*NHN → *N<sub>2</sub> + *H on the N/Ti-terminated TiN(100) facet / RPBE//rev-vdW-DF2 (remark: not checked against measurements) / ΔE of reaction with adsorbates at infinite separation -0.68 eV
step in which adsorbed MoH<sub>2</sub> and adsorbed H react to give adsorbed MoH and adsorbed H<sub>2</sub> on Mo(110) / rev-vdW-DF2 (remark: this method puts whole depositions too far uphill) / ΔE of reaction with adsorbates at infinite separation 1.01 eV
SiHF<sub>3</sub>* ⟶ SiF<sub>3</sub>* + H* dissociation on the mixed Ru/Si-terminated (110) facet of RuSi (CsCl type) / r2SCAN+rVV10//rev-vdW-DF2 (remark: not checked against measurements; a pose with a barely broken bond is lower) / ΔE of reaction with adsorbates at infinite separation -1.05 eV
step in which adsorbed CH<sub>3</sub>OH and adsorbed O react to give adsorbed CH<sub>3</sub>O and adsorbed OH on W(110) / optB88-vdW//rev-vdW-DF2 (remark: not checked against measurements) / ΔE of reaction with adsorbates at infinite separation -0.19 eV
the reaction CH2CH* → C2H2* + H* on Sc/Si-terminated ScSi(010) (axes c < a < b) / RPBE//rev-vdW-DF2 (remark: not checked against measurements; the program warned about an electronic state) / ΔE of reaction with adsorbates at infinite separation 0.36 eV
W(CH<sub>3</sub>NCH<sub>2</sub>)* ⟶ W* + CH<sub>3</sub>NCH<sub>2</sub>* dissociation on the Si-terminated (112) facet of WSi<sub>2</sub> (tetragonal phase) / optB88-vdW//rev-vdW-DF2 (remark: this method puts whole depositions too far uphill; the surface itself rearranges) / ΔE of reaction with adsorbates at infinite separation 0.93 eV
a-ZrO<sub>2</sub>, reaction Zr-O + H2O → Zr-OH + H-O of one molecule with one Zr-O bond, lowest found in a search over such bonds / r2SCAN+rVV10 (remark: this method missed its lab check on reaction energies; a learned potential made the glass; the search is unsure in glasses with a metal; the attacked bond doesn't fully break) / reaction energy relative to the gas-phase molecule and the pristine glass (negative = exothermic) -1.26 eV
reaction Ti(Cp)* → Ti(cyclo[CCHCHCHCH])* + H* on Al-terminated γ-TiAl(110) / rev-vdW-DF2 (remark: this method puts whole depositions too far uphill) / ΔE of reaction with adsorbates at infinite separation 0.28 eV
SiIN(C(CH<sub>3</sub>)(NCH(CH<sub>3</sub>)<sub>2</sub>))(CH(CH<sub>3</sub>)<sub>2</sub>)* → iPr-amd* + SiI* on the Ni/Si-terminated NiSi(111) surface, iPr-amd: N,N'-diisopropylacetamidinate / rev-vdW-DF2 (remark: not checked against measurements; the surface itself rearranges) / ΔE of reaction with adsorbates at infinite separation -0.85 eV
bare Co(0001), reaction MoO2Cl2 → MoOCl2* + O* (dissociative adsorption), 0.84 nm² cell / RPBE//r2SCAN+rVV10 (remark: not checked against measurements; other bonds change too) / reaction energy ΔE, separated reactants → product -0.02 eV
SiO<sub>2</sub>(101) surface (α-cristobalite) bearing 4.9 OH/nm² as single silanols, reaction O-Zr(NMe2)3* → O-Zr(NMe2)(NMeCH2)* + HNMe2 (hydrogen transfer between ligands; following O-H* + Zr(NMe2)4 → O-Zr(NMe2)3* + HNMe2; the grafted Zr is bonded to one O and one OH of the surface), 1.63 nm² cell / HSE06-D3(BJ)//r2SCAN+rVV10 (remark: not checked against measurements; other bonds change too) / ΔE<sub>rxn</sub> (separated products) 0.93 eV / ΔE<sub>rxn</sub> (adsorbed products, before desorption) 0.31 eV / desorption energy of the volatile product 0.62 eV
clean Ru(0001) surface, reaction BuPO3H2 → O2P(OH)Bu* + H* (by O-H scission; BuPO3H2 = butylphosphonic acid), 1.01 nm² cell / rev-vdW-DF2//r2SCAN+rVV10 (remark: not checked against measurements) / energy of the adsorbed products relative to the separated reactants -2.42 eV
Si(110) surface with each topmost Si atom bonded to one H atom, etch step (*Si)(*SiH)SiH2 + H(g) → (*Si)SiH3 + *SiH• (H• breaking the Si-Si chain bond; once the site has reacted with 1 H2), 1.25 nm² cell / HSE06-D3(BJ)//r2SCAN+rVV10 with a ωB97M-V cluster correction (remark: not checked against measurements; other bonds change too) / ΔE (separated reactants → product) -0.11 eV
the reaction O2* → 2 O* on Rh(111) precovered with 9.9 O per nm², 1.01 nm² cell / rev-vdW-DF2 (remark: not checked against measurements; the layer rearranges into a higher form than its reference, and a lower one may exist; the search may have missed a lower arrangement of the layer) / ΔE of reaction with adsorbates at infinite separation -1.20 eV
the reaction Al(C2H5)Cl* → AlCl* + C2H5* on Al/Ir-terminated IrAl(110) / optB88-vdW//rev-vdW-DF2 (remark: this method puts whole depositions too far uphill) / ΔE of reaction with adsorbates at infinite separation -0.12 eV
the reaction HCO* → CH* + O* on Ir(211) / r2SCAN+rVV10//rev-vdW-DF2 (remark: not checked against measurements) / ΔE of reaction with adsorbates at infinite separation -0.48 eV